DFT results

AlRhFeTi [F4̄3m, No. 216], at T = 600 K by r2SCAN meta-GGA → frequency below which phonons contribute 50% of κL in 100 nm grains 152 cm⁻¹, frequency below which phonons contribute 90% of κL in 100 nm grains 279 cm⁻¹
Ba2Bi2O2S3 [C2/m], at 300 K by r²SCAN+rVV10 → frequency below which phonons contribute 50% of κL in 100 nm grains 56 cm⁻¹, frequency below which phonons contribute 90% of κL in 100 nm grains 218 cm⁻¹
Ce4N2Se3 [C2/c], at 600 K by r2SCAN meta-GGA → frequency below which phonons contribute 50% of κL in 100 nm grains 47 cm⁻¹, frequency below which phonons contribute 90% of κL in 100 nm grains 133 cm⁻¹
ZnHgSe₂ [Pmn2₁, No. 31], at T = 300 K by r²SCAN+rVV10 → frequency below which phonons contribute 50% of κL in 100 nm grains 60 cm⁻¹, frequency below which phonons contribute 90% of κL in 100 nm grains 106 cm⁻¹
Co₂TeO₃ [C2/c, No. 15], at T = 300 K by r²SCAN+U → frequency below which phonons contribute 50% of κL in 100 nm grains 51 cm⁻¹, frequency below which phonons contribute 90% of κL in 100 nm grains 161 cm⁻¹
La(CN2)Br [P21/m], at 300 K by r2SCAN meta-GGA → frequency below which phonons contribute 50% of κL in 100 nm grains 72 cm⁻¹, frequency below which phonons contribute 90% of κL in 100 nm grains 155 cm⁻¹
Ba2PtZrO6 [Fm-3m], at 600 K by r2SCAN meta-GGA → frequency below which phonons contribute 50% of κL in 100 nm grains 87 cm⁻¹, frequency below which phonons contribute 90% of κL in 100 nm grains 293 cm⁻¹
VP₂O₇ [P2₁, No. 4], at T = 600 K by r²SCAN+U → frequency below which phonons contribute 50% of κL in 100 nm grains 92 cm⁻¹, frequency below which phonons contribute 90% of κL in 100 nm grains 391 cm⁻¹
BeS [P4₂/mnm, No. 136], at T = 600 K by r2SCAN meta-GGA → frequency below which phonons contribute 50% of κL in 100 nm grains 167 cm⁻¹, frequency below which phonons contribute 90% of κL in 100 nm grains 275 cm⁻¹
ZnSe [R3m, No. 160], at T = 300 K by r2SCAN meta-GGA → frequency below which phonons contribute 50% of κL in 100 nm grains 68 cm⁻¹, frequency below which phonons contribute 90% of κL in 100 nm grains 130 cm⁻¹
BaNi3FeO8 [C2/m], at 300 K by r²SCAN+U → frequency below which phonons contribute 50% of κL in 100 nm grains 152 cm⁻¹, frequency below which phonons contribute 90% of κL in 100 nm grains 284 cm⁻¹
Al₄RaS₇ [Pmn2₁, No. 31], at T = 600 K by r2SCAN meta-GGA → frequency below which phonons contribute 50% of κL in 100 nm grains 111 cm⁻¹, frequency below which phonons contribute 90% of κL in 100 nm grains 360 cm⁻¹
Ba₃Se₂S [Immm, No. 71], at T = 300 K by r²SCAN+rVV10 → frequency below which phonons contribute 50% of κL in 100 nm grains 58 cm⁻¹, frequency below which phonons contribute 90% of κL in 100 nm grains 99 cm⁻¹
HfZnBa₂S₅ [Cmc2₁, No. 36], at T = 600 K by r²SCAN+rVV10 → frequency below which phonons contribute 50% of κL in 100 nm grains 40 cm⁻¹, frequency below which phonons contribute 90% of κL in 100 nm grains 107 cm⁻¹
Zn₂MgF₆ [P4₂/mnm, No. 136], at T = 300 K by r2SCAN meta-GGA → frequency below which phonons contribute 50% of κL in 100 nm grains 91 cm⁻¹, frequency below which phonons contribute 90% of κL in 100 nm grains 217 cm⁻¹
Al₂CO [P4̄m2, No. 115], at T = 600 K by r2SCAN meta-GGA → frequency below which phonons contribute 50% of κL in 100 nm grains 225 cm⁻¹, frequency below which phonons contribute 90% of κL in 100 nm grains 380 cm⁻¹
CuZnPdO4 [Imma], at 300 K by r2SCAN meta-GGA → frequency below which phonons contribute 50% of κL in 100 nm grains 89 cm⁻¹, frequency below which phonons contribute 90% of κL in 100 nm grains 258 cm⁻¹
Sr₆GeO₈ [Fm3̄m, No. 225], at T = 300 K by r2SCAN meta-GGA → frequency below which phonons contribute 50% of κL in 100 nm grains 71 cm⁻¹, frequency below which phonons contribute 90% of κL in 100 nm grains 213 cm⁻¹
VSrKO₄ [P2₁2₁2₁, No. 19], at T = 300 K by r2SCAN meta-GGA → frequency below which phonons contribute 50% of κL in 100 nm grains 61 cm⁻¹, frequency below which phonons contribute 90% of κL in 100 nm grains 206 cm⁻¹
Rb3Sc3HfSe8 [R-3m], at 600 K by r²SCAN+rVV10 → frequency below which phonons contribute 50% of κL in 100 nm grains 43 cm⁻¹, frequency below which phonons contribute 90% of κL in 100 nm grains 205 cm⁻¹
CoP₂O₆ [C2/c, No. 15], at T = 600 K by r²SCAN+U → frequency below which phonons contribute 50% of κL in 100 nm grains 123 cm⁻¹, frequency below which phonons contribute 90% of κL in 100 nm grains 740 cm⁻¹
Bi₂Ca₃Te₆ [R3̄m, No. 166], at T = 300 K by r²SCAN+rVV10 → frequency below which phonons contribute 50% of κL in 100 nm grains 42 cm⁻¹, frequency below which phonons contribute 90% of κL in 100 nm grains 89 cm⁻¹
FeSbS [P21/c], at 300 K by r2SCAN meta-GGA → frequency below which phonons contribute 50% of κL in 100 nm grains 92 cm⁻¹, frequency below which phonons contribute 90% of κL in 100 nm grains 206 cm⁻¹
SnMnTeO₆ [P3̄1c, No. 163], at T = 300 K by r²SCAN+U → frequency below which phonons contribute 50% of κL in 100 nm grains 90 cm⁻¹, frequency below which phonons contribute 90% of κL in 100 nm grains 251 cm⁻¹
half-Heusler BiPdY, at T = 300 K by r2SCAN meta-GGA → frequency below which phonons contribute 50% of κL in 100 nm grains 61 cm⁻¹, frequency below which phonons contribute 90% of κL in 100 nm grains 110 cm⁻¹
ZnAlON [Pca21], at 300 K by r2SCAN meta-GGA → frequency below which phonons contribute 50% of κL in 100 nm grains 101 cm⁻¹, frequency below which phonons contribute 90% of κL in 100 nm grains 307 cm⁻¹
Ag6GeO4(SeO4) [I41/amd], at 300 K by r2SCAN meta-GGA → frequency below which phonons contribute 50% of κL in 100 nm grains 40 cm⁻¹, frequency below which phonons contribute 90% of κL in 100 nm grains 207 cm⁻¹
DyPdBi [F-43m], at 600 K by r2SCAN meta-GGA → frequency below which phonons contribute 50% of κL in 100 nm grains 62 cm⁻¹, frequency below which phonons contribute 90% of κL in 100 nm grains 112 cm⁻¹
GaInZnS₄ [I4̄, No. 82], at T = 300 K by r2SCAN meta-GGA → frequency below which phonons contribute 50% of κL in 100 nm grains 53 cm⁻¹, frequency below which phonons contribute 90% of κL in 100 nm grains 88 cm⁻¹
SrCu2O4 [I41/a], at 600 K by r2SCAN meta-GGA → frequency below which phonons contribute 50% of κL in 100 nm grains 77 cm⁻¹, frequency below which phonons contribute 90% of κL in 100 nm grains 181 cm⁻¹
ScSbO4 [Cmmm], at 600 K by r2SCAN meta-GGA → frequency below which phonons contribute 50% of κL in 100 nm grains 141 cm⁻¹, frequency below which phonons contribute 90% of κL in 100 nm grains 364 cm⁻¹
Ga₃CuAs₂Se₂ [P4̄m2, No. 115], at T = 300 K by r2SCAN meta-GGA → frequency below which phonons contribute 50% of κL in 100 nm grains 68 cm⁻¹, frequency below which phonons contribute 90% of κL in 100 nm grains 115 cm⁻¹